Computed values

LaNiGe$_2$Sn [I4mm, no. 107]
functional: PET-OMat-S (machine-learned potential)
Voigt–Reuss–Hill shear modulus: 26.68 GPa
Hill Young's modulus E$_H$: 71.93 GPa
elastic modulus C$_{11}$: 111.5 GPa
elastic modulus C$_{12}$: 73.04 GPa
elastic modulus C$_{13}$: 56.08 GPa
elastic modulus C$_{33}$: 117.8 GPa

KSrZr$_2$O$_6$ [P4/mmm, no. 123]
functional: OFR2
DOS within ~0.2 eV of E$_F$: 0.560 states/eV per atom

MgSe$_2$ [Pnnm, no. 58]
functional: DFT (LDA)
volume per atom: 22.1 Å³ per atom

Be$_2$Zn$_3$S$_3$Te$_2$ [R3m, no. 160]
functional: PET-MAD-S 1.6 (machine-learned potential)
remark: without LO-TO splitting
top zone-centre optical mode: 587 1/cm